Calculated properties

Task: estimate the DFT (PBEsol) result for the anatase phase of TiO$_{2}$ ((001) film strained 50% of the way to the lattice of SrRuO3, space group I41/amd, the ideal anatase cell's axes a ≤ b) (remark: the same calculation in r2SCAN+rVV10 missed its lab check; r2SCAN+rVV10 missed a lab check of how strain shifts anatase's soft mode).
Answer: soft phonon frequency for polarization along a 173 cm^-1, wavenumber of the soft transverse optical phonon polarised along b 173 cm^-1, soft phonon frequency for polarization along c 341 cm^-1, soft-mode dielectric strength normalised to the sum over all polar phonons (E ∥ a) 0.95, soft-mode fraction of the ionic dielectric constant along b 0.95 and fractional soft-mode contribution to ε$_{ion}$ along c 1

Q: What does r2SCAN+rVV10 give for rutile TiO2 with 1 Be for Ti and 2 Ta for Ti in 16 formula units (lowest arrangement found, stress-free, space group Cm, the ideal rutile cell's axes a ≤ b) (remark: this method missed its lab check; the rutile cell is partly reconstructed; the rutile cell can't hold a distortion that may lower it; the cell is polar, so this may be a frozen ferroelectric's response; undoped rutile TiO2 comes out much too soft)?
A: The soft phonon frequency for polarization along a is 69 cm^-1, the wavenumber of the soft transverse optical phonon polarised along b is 76 cm^-1, the soft phonon frequency for polarization along c is 76 cm^-1, the soft-mode dielectric strength normalised to the sum over all polar phonons (E ∥ a) is 0.20, the soft-mode fraction of the ionic dielectric constant along b is 0.18 and the fractional soft-mode contribution to ε$_{ion}$ along c is 0.33.

Q: What does DFT (PBEsol) give for MgO in the rock-salt structure ((001) film clamped to the lattice of TiN, space group Fm-3m, pseudocubic axes a ≤ b) (remark: the same calculation in r2SCAN+rVV10 missed its lab check; functionals give different space groups; r2SCAN+rVV10 missed a lab check of how strain shifts anatase's soft mode)?
A: The soft phonon frequency for polarization along a is 396 cm^-1, the wavenumber of the soft transverse optical phonon polarised along b is 396 cm^-1, the soft phonon frequency for polarization along c is 387 cm^-1, the soft-mode dielectric strength normalised to the sum over all polar phonons (E ∥ a) is 1, the soft-mode fraction of the ionic dielectric constant along b is 1 and the fractional soft-mode contribution to ε$_{ion}$ along c is 1.

Task: estimate the r2SCAN+rVV10 result for TiO$_{2}$:Al (rutile, 2 Al_Ti + 1 V_O in 8 f.u.) (most stable configuration found, (101)-oriented film, +2% in-plane biaxial strain, P1 symmetry, axes of the ideal rutile cell) (remark: this method missed its lab check; the cell is polar, so this may be a frozen ferroelectric's response; r2SCAN+rVV10 missed a lab check of how strain shifts anatase's soft mode; undoped rutile TiO2 comes out much too soft).
Answer: soft phonon frequency for polarization along a 250 cm^-1, wavenumber of the soft transverse optical phonon polarised along b 253 cm^-1, soft phonon frequency for polarization along c 131 cm^-1, soft-mode dielectric strength normalised to the sum over all polar phonons (E ∥ a) 0.11, soft-mode fraction of the ionic dielectric constant along b 0.24 and fractional soft-mode contribution to ε$_{ion}$ along c 0.58

Task: estimate the DFT (PBEsol) result for the rutile polymorph of TiO$_{2}$ ((110) film clamped to the lattice of IrO2, space group Cmm2, the ideal rutile cell's axes a ≤ b) (remark: the same calculation in r2SCAN+rVV10 missed its lab check; the cell is polar, so this may be a frozen ferroelectric's response; r2SCAN+rVV10 missed a lab check of how strain shifts anatase's soft mode; undoped rutile TiO2 comes out much too soft).
Answer: soft phonon frequency for polarization along a 165 cm^-1, wavenumber of the soft transverse optical phonon polarised along b 165 cm^-1, soft phonon frequency for polarization along c 262 cm^-1, soft-mode dielectric strength normalised to the sum over all polar phonons (E ∥ a) 0.45, soft-mode fraction of the ionic dielectric constant along b 0.45 and fractional soft-mode contribution to ε$_{ion}$ along c 0.89

Task: estimate the DFT (LDA) result for rutile TiO$_{2}$ with 2 Ti replaced by Y and 2 interstitial lithium in a supercell of 8 formula units (lowest in energy of the arrangements tried, relaxed to σ$_{ij}$ = 0, C2 space group, indexed on the ideal rutile cell with a ≤ b) (remark: the same calculation in r2SCAN+rVV10 missed its lab check; functionals disagree on how polar it is; the cell is polar, so this may be a frozen ferroelectric's response; undoped rutile TiO2 comes out much too soft).
Answer: soft phonon frequency for polarization along a 216 cm^-1, wavenumber of the soft transverse optical phonon polarised along b 216 cm^-1, soft phonon frequency for polarization along c 63 cm^-1, soft-mode dielectric strength normalised to the sum over all polar phonons (E ∥ a) 0.44, soft-mode fraction of the ionic dielectric constant along b 0.42 and fractional soft-mode contribution to ε$_{ion}$ along c 0.22

Q: What does DFT (PBEsol) give for Hf-substituted perovskite SrTiO$_{3}$ (1 Hf on Ti sites per 4 formula units) (coherent epitaxial (110) film on SrRuO$_{3}$ substrate, space group P1, axes a$_{pc}$ ≤ b$_{pc}$) (remark: the same calculation in r2SCAN+rVV10 missed its lab check; for one orientation of the dopants; the cell is polar, so this may be a frozen ferroelectric's response; r2SCAN+rVV10 missed a lab check of how strain shifts anatase's soft mode; omits the quantum motion that keeps real SrTiO3 non-polar)?
A: The soft phonon frequency for polarization along a is 144 cm^-1, the wavenumber of the soft transverse optical phonon polarised along b is 42 cm^-1, the soft phonon frequency for polarization along c is 92 cm^-1, the soft-mode dielectric strength normalised to the sum over all polar phonons (E ∥ a) is 0.19, the soft-mode fraction of the ionic dielectric constant along b is 0.21 and the fractional soft-mode contribution to ε$_{ion}$ along c is 0.12.

Task: estimate the DFT (PBEsol) result for the rutile polymorph of TiO$_{2}$ ((111) thin film at an equibiaxial strain of -1%, C2/m phase, axes of the rutile prototype with a ≤ b) (remark: the same calculation in r2SCAN+rVV10 missed its lab check; its symmetry isn't settled; r2SCAN+rVV10 missed a lab check of how strain shifts anatase's soft mode; undoped rutile TiO2 comes out much too soft).
Answer: soft phonon frequency for polarization along a 65 cm^-1, wavenumber of the soft transverse optical phonon polarised along b 65 cm^-1, soft phonon frequency for polarization along c 65 cm^-1, soft-mode dielectric strength normalised to the sum over all polar phonons (E ∥ a) 0.28, soft-mode fraction of the ionic dielectric constant along b 0.28 and fractional soft-mode contribution to ε$_{ion}$ along c 0.53